Calculated properties

Hg₃Bi₂S₂Cl₈ in C2/m, +0.8% isotropic strain within the (100) plane | rev-vdW-DF2 | elastic strain energy: 0.316 meV per atom | mean biaxial stress (tension positive): 0.361 GPa